[HISS] one N atom replacing one O atom in a-InGaZnO₄, on O site, pre-defect bond distances to Zn/In/In = 1.96/2.03/2.08 Å (remark: a learned potential made the glass; not checked against measurements, and a related check on crystals missed; one site in one model): reaction energy of filling the O vacancy (negative if favourable) (from ½N2, charge 0 when empty and -1 when filled, Fermi level at the conduction band minimum) = 0.68 eV, reaction energy of filling the O vacancy (negative if favourable) (from ½N2, charge +2 when empty and -1 when filled, Fermi level at the conduction band minimum) = -0.09 eV